Simulation summary

- TiNb$_{12}$Al$_{3}$ [Pmmm], $\mathrm{Al_{Nb}}$[0] (site 4 of 5), simulation box of 32 atoms: r2SCAN meta-GGA mean radial shift ⟨Δr⟩ of the defect's first neighbours (negative if inward) 0.021 Å, greatest distance moved by any host atom 0.088 Å
- MgMoF$_{5}$ [C2/c], $\mathrm{V_{Mg}}$[0], simulation box of 28 atoms: r2SCAN meta-GGA (remark: not the ground state) mean radial shift ⟨Δr⟩ of the defect's first neighbours (negative if inward) 0.187 Å, greatest distance moved by any host atom 0.418 Å
- Ca$_{2}$ScAg$_{3}$ [P4/mmm], $\mathrm{V_{Ag}}$[0] (13-fold site), simulation box of 24 atoms: r2SCAN meta-GGA mean radial shift ⟨Δr⟩ of the defect's first neighbours (negative if inward) -0.001 Å, greatest distance moved by any host atom 0.017 Å
- Cd4Hg2Se5Te [Cm], neutral Cd vacancy (site 4 of 4), 36-atom cell: r2SCAN meta-GGA mean radial shift ⟨Δr⟩ of the defect's first neighbours (negative if inward) -0.153 Å, greatest distance moved by any host atom 0.239 Å
- La$_{2}$AuGe [P2$_{1}$/m], $\mathrm{V_{Ge}}$[0], simulation box of 32 atoms: r2SCAN meta-GGA mean radial shift ⟨Δr⟩ of the defect's first neighbours (negative if inward) 0.029 Å, greatest distance moved by any host atom 0.133 Å
- Nb$_{6}$Mn$_{5}$Ru [Immm], $\mathrm{V_{Nb}}$[0] (next to 7 Mn, 6 Nb and 1 Ru), simulation box of 24 atoms: r2SCAN meta-GGA mean radial shift ⟨Δr⟩ of the defect's first neighbours (negative if inward) -0.004 Å, greatest distance moved by any host atom 0.142 Å
- Mg$_{2}$RuGa$_{3}$ [R$\bar{3}$m], $\mathrm{Ga_{Ru}}$[0], simulation box of 24 atoms: r2SCAN meta-GGA mean radial shift ⟨Δr⟩ of the defect's first neighbours (negative if inward) 0.023 Å, greatest distance moved by any host atom 0.066 Å
- Sc4PdZnAl2 [R-3m], neutral Zn vacancy, 32-atom cell: r2SCAN meta-GGA mean radial shift ⟨Δr⟩ of the defect's first neighbours (negative if inward) -0.064 Å, greatest distance moved by any host atom 0.067 Å
- Cs$_{2}$NbSBr$_{5}$ [I4mm], $\mathrm{V_{Cs}}$[0], simulation box of 36 atoms: r2SCAN meta-GGA mean radial shift ⟨Δr⟩ of the defect's first neighbours (negative if inward) 0.018 Å, greatest distance moved by any host atom 0.070 Å
- RbKNaSb [F$\bar{4}$3m], $\mathrm{V_{Na}}$[0], simulation box of 32 atoms: r2SCAN meta-GGA mean radial shift ⟨Δr⟩ of the defect's first neighbours (negative if inward) -0.246 Å, greatest distance moved by any host atom 0.598 Å
- AgIn$_{2}$Ga$_{9}$ [P4/mmm], $\mathrm{V_{Ga}}$[0] (site 2 of 4), simulation box of 24 atoms: r2SCAN meta-GGA mean radial shift ⟨Δr⟩ of the defect's first neighbours (negative if inward) -0.074 Å, greatest distance moved by any host atom 0.519 Å
- Cd4S3Te [P-4m2], neutral Cd vacancy (next to 2 S and 2 Te), 32-atom cell: r2SCAN meta-GGA mean radial shift ⟨Δr⟩ of the defect's first neighbours (negative if inward) -0.224 Å, greatest distance moved by any host atom 0.332 Å
- W3MoSe2Te6 [P-6m2], neutral Te-on-Se antisite, 36-atom cell: r²SCAN+rVV10 mean radial shift ⟨Δr⟩ of the defect's first neighbours (negative if inward) 0.088 Å, greatest distance moved by any host atom 0.090 Å
- ordered ScRu$_{2}$Ga$_{0.5}$Al$_{0.5}$ [P4/mmm], $\mathrm{Ru_{Sc}}$[0] (site 1 of 2), simulation box of 32 atoms: r2SCAN meta-GGA mean radial shift ⟨Δr⟩ of the defect's first neighbours (negative if inward) -0.080 Å, greatest distance moved by any host atom 0.080 Å
- Sc$_{2}$MnNi$_{2}$ [C2/m], $\mathrm{Mn_{Sc}}$[0], simulation box of 30 atoms: r2SCAN meta-GGA mean radial shift ⟨Δr⟩ of the defect's first neighbours (negative if inward) -0.032 Å, greatest distance moved by any host atom 0.066 Å
- ordered Ga$_{0.875}$Al$_{0.125}$Se$_{0.75}$S$_{0.25}$ [P3m1], $\mathrm{V_{Se}}$[0] (site 6 of 6), simulation box of 48 atoms: r²SCAN+D3(BJ) mean radial shift ⟨Δr⟩ of the defect's first neighbours (negative if inward) -0.336 Å, greatest distance moved by any host atom 0.341 Å
- ZnAl$_{5}$S$_{8}$ [I$\bar{4}$m2], $\mathrm{V_{Al}}$[0] (4-fold site), simulation box of 28 atoms: r2SCAN meta-GGA mean radial shift ⟨Δr⟩ of the defect's first neighbours (negative if inward) 0.079 Å, greatest distance moved by any host atom 0.086 Å
- Ta$_{2}$RuAl$_{3}$ [P6$_{3}$/mmc], $\mathrm{Ta_{Ru}}$[0], simulation box of 36 atoms: r2SCAN meta-GGA mean radial shift ⟨Δr⟩ of the defect's first neighbours (negative if inward) 0.099 Å, greatest distance moved by any host atom 0.107 Å
- Ti$_{4}$SnTe$_{8}$ [I$\bar{4}$m2], $\mathrm{Ti_{Te}}$[0] (3-fold site), simulation box of 26 atoms: r2SCAN meta-GGA mean radial shift ⟨Δr⟩ of the defect's first neighbours (negative if inward) -0.330 Å, greatest distance moved by any host atom 0.408 Å
- ordered Cd$_{0.6}$Zn$_{0.4}$Se$_{0.8}$Te$_{0.2}$ [R3m], $\mathrm{V_{Zn}}$[0] (next to 3 Se and 1 Te), simulation box of 40 atoms: r2SCAN meta-GGA mean radial shift ⟨Δr⟩ of the defect's first neighbours (negative if inward) -0.075 Å, greatest distance moved by any host atom 0.322 Å
- ordered Mg$_{0.5}$Cd$_{0.5}$S$_{0.5}$Te$_{0.5}$ [Pmm2], $\mathrm{S_{Te}}$[0], simulation box of 32 atoms: HSE06 hybrid DFT mean radial shift ⟨Δr⟩ of the defect's first neighbours (negative if inward) -0.233 Å, greatest distance moved by any host atom 0.257 Å
- YO [R-3m], neutral Y vacancy (6-fold site), 28-atom cell: r2SCAN meta-GGA mean radial shift ⟨Δr⟩ of the defect's first neighbours (negative if inward) 0.414 Å, greatest distance moved by any host atom 0.417 Å
- Y$_{5}$CS$_{5}$ [P$\bar{1}$], $\mathrm{V_{Y}}$[0] (site 3 of 3), simulation box of 33 atoms: r2SCAN meta-GGA mean radial shift ⟨Δr⟩ of the defect's first neighbours (negative if inward) 0.091 Å, greatest distance moved by any host atom 0.276 Å
- Y$_{2}$RuIr$_{3}$Ga$_{4}$ [P$\bar{4}$m2], $\mathrm{V_{Ga}}$[0] (site 2 of 3), simulation box of 30 atoms: r2SCAN meta-GGA mean radial shift ⟨Δr⟩ of the defect's first neighbours (negative if inward) -0.717 Å, greatest distance moved by any host atom 0.725 Å
- Ge$_{7}$S$_{2}$Se$_{4}$Te [Cm], $\mathrm{Te_{S}}$[0] (site 1 of 2), simulation box of 42 atoms: DFT (PBEsol) mean radial shift ⟨Δr⟩ of the defect's first neighbours (negative if inward) 0.152 Å, greatest distance moved by any host atom 0.225 Å
- La2TaN3O [Immm], neutral N vacancy (next to 2 Ta), 35-atom cell: r2SCAN meta-GGA mean radial shift ⟨Δr⟩ of the defect's first neighbours (negative if inward) 0.060 Å, greatest distance moved by any host atom 0.203 Å
- YCuIn$_{5}$ [P4/mmm], $\mathrm{In_{Y}}$[0], simulation box of 28 atoms: r2SCAN meta-GGA mean radial shift ⟨Δr⟩ of the defect's first neighbours (negative if inward) -0.033 Å, greatest distance moved by any host atom 0.090 Å
- WRu$_{4}$Al$_{3}$ [I4/mmm], $\mathrm{V_{W}}$[0], simulation box of 32 atoms: r2SCAN meta-GGA mean radial shift ⟨Δr⟩ of the defect's first neighbours (negative if inward) -0.037 Å, greatest distance moved by any host atom 0.090 Å
- NiTi2O5 [Cmcm], neutral O vacancy (next to 1 Ni and 2 Ti), 48-atom cell: r2SCAN meta-GGA mean radial shift ⟨Δr⟩ of the defect's first neighbours (negative if inward) 0.063 Å, greatest distance moved by any host atom 0.263 Å
- PtGeS2Se [C2/m], neutral Ge-on-Se antisite, 30-atom cell: r²SCAN+rVV10 mean radial shift ⟨Δr⟩ of the defect's first neighbours (negative if inward) 0.136 Å, greatest distance moved by any host atom 0.250 Å
- Ti3ZnO [Cmcm], neutral Zn vacancy, 30-atom cell: r2SCAN meta-GGA mean radial shift ⟨Δr⟩ of the defect's first neighbours (negative if inward) -0.045 Å, greatest distance moved by any host atom 0.081 Å
- ScHfZr$_{6}$ [Amm2], $\mathrm{Sc_{Zr}}$[0] (site 2 of 4), simulation box of 32 atoms: r2SCAN meta-GGA mean radial shift ⟨Δr⟩ of the defect's first neighbours (negative if inward) 0.003 Å, greatest distance moved by any host atom 0.014 Å